DFT results

With DFT-LDA, we obtain for dimagnesium silicate (#164) (+3.6% uniaxial strain parallel to [11-20]) an average high-frequency dielectric constant of 2.825 and a n_avg (long-wavelength limit, mean over directions) of 1.681. Experiment gives unstrained Mg2SiO4 (forsterite) a refractive index of 1.65 (at 589 nm, mean of principal indices).
With GGA-PBEsol, we obtain for Ag2SbAlSe4 (#82) (remark: doubtful) an average high-frequency dielectric constant of 10.14 and a n_avg (long-wavelength limit, mean over directions) of 3.185.
With GGA-PBEsol, we obtain for BeCd3S2Se2 (R3m) (+1% biaxial strain in the (10-10) plane, other dimensions held) (remark: doubtful) an average high-frequency dielectric constant of 6.816 and a n_avg (long-wavelength limit, mean over directions) of 2.611.
Calculations on La2C2N4ClF (Pm) with r²SCAN yield an average high-frequency dielectric constant of 4.123 and a n_avg (long-wavelength limit, mean over directions) of 2.030.
With GGA-PBEsol, we obtain for CdZnSnSe4 (#82) (ε_biax = +2% in the (001) plane, all other strains zero) (remark: doubtful) an average high-frequency dielectric constant of 8.512 and a n_avg (long-wavelength limit, mean over directions) of 2.918.
With GGA-PBEsol, we obtain for MgCd5Te6 (C222) (remark: doubtful) an average high-frequency dielectric constant of 8.181 and a n_avg (long-wavelength limit, mean over directions) of 2.860.
With r²SCAN, we obtain for RbKNa2SeS (Imm2) an average high-frequency dielectric constant of 3.410 and a n_avg (long-wavelength limit, mean over directions) of 1.847.
Calculations on HfZr2S6 (#12) with GGA-PBEsol (remark: doubtful) yield an average high-frequency dielectric constant of 11.39 and a n_avg (long-wavelength limit, mean over directions) of 3.375.
Calculations on Ba4RhAsCl2 (#10) with r2SCAN+D3(BJ) (remark: doubtful) yield an average high-frequency dielectric constant of 6.444 and a n_avg (long-wavelength limit, mean over directions) of 2.538.
Calculations on In5AlP6 (#115) with GGA-PBEsol (remark: doubtful) yield an average high-frequency dielectric constant of 10.69, a mean phonon thermal conductivity κph at a temperature of 300 K of 28.57 W m-1 K-1, a κ_lat ⊥ c at 300 K of 32.38 W m-1 K-1, a c-axis phonon thermal conductivity κph at T = 300 K of 20.96 W m-1 K-1, a mean κ_lat of the monoisotopic crystal at T = 300 K of 28.69 W m-1 K-1 and a n_avg (long-wavelength limit, mean over directions) of 3.270.
With EV93, we obtain for KAuC2 (#131) ((001) in-plane biaxial strain of -1.2%) an average high-frequency dielectric constant of 3.961, a n_avg (long-wavelength limit, mean over directions) of 1.990 and a Δn (ne − no) of -0.421.
Calculations on AgAlSeS (#24) with GGA-PBEsol yield an average high-frequency dielectric constant of 6.713 and a n_avg (long-wavelength limit, mean over directions) of 2.591.
With GGA-PBEsol, we obtain for FrCs3CuBr3 (#38) an average high-frequency dielectric constant of 3.126 and a n_avg (long-wavelength limit, mean over directions) of 1.768.
Calculations on Cs2NaAlBr5F (#107) with r2SCAN+D3(BJ) yield an average high-frequency dielectric constant of 2.991, a n_avg (long-wavelength limit, mean over directions) of 1.730 and a Δn (ne − no) of -0.038.
Calculations on Rb3K3Hg3Te2Se (#44) (P = 4 GPa) with GGA-PBEsol yield an average high-frequency dielectric constant of 7.586 and a n_avg (long-wavelength limit, mean over directions) of 2.754.
Calculations on MgPb2Zn2Se5 (#119) with GGA-PBEsol (remark: doubtful) yield an average high-frequency dielectric constant of 8.080 and a n_avg (long-wavelength limit, mean over directions) of 2.842.
With r2SCAN+D3(BJ), we obtain for KB2TaO6 (R-3) an average high-frequency dielectric constant of 3.175, a n_avg (long-wavelength limit, mean over directions) of 1.782 and a Δn (ne − no) of -0.262.
Calculations on strontium indium oxide (#11) with r2SCAN+D3(BJ) yield an average high-frequency dielectric constant of 3.789 and a n_avg (long-wavelength limit, mean over directions) of 1.947.
Calculations on CsRbSb2STe3 (#1) with AK13 yield an average high-frequency dielectric constant of 5.162 and a n_avg (long-wavelength limit, mean over directions) of 2.272.
With GGA-PBEsol, we obtain for Y2SeH4 (#166) (using the Y2SH4 cell parameters) (remark: doubtful) an average high-frequency dielectric constant of 9.247 and a n_avg (long-wavelength limit, mean over directions) of 3.041.
With r2SCAN+D3(BJ)-ATM, we obtain for BaZrO3 (I4/mcm) an average high-frequency dielectric constant of 4.485, a n_avg (long-wavelength limit, mean over directions) of 2.118 and a Δn (ne − no) of 0.002. Measurements on BaZrO3 (Pm-3m) find an electronic permittivity of 4.
With GGA-PBEsol, we obtain for Ca6HfSe2S6 (#225) an average high-frequency dielectric constant of 5.396, a n_avg (long-wavelength limit, mean over directions) of 2.323 and a Δn (ne − no) of 0.000.
Calculations on Mg2Zn3O5 (#160) with GGA-PBEsol (remark: doubtful) yield an average high-frequency dielectric constant of 4.151 and a n_avg (long-wavelength limit, mean over directions) of 2.037.
Calculations on MgAg2HfTe4 (#121) with r²SCAN yield an average high-frequency dielectric constant of 7.174 and a n_avg (long-wavelength limit, mean over directions) of 2.678.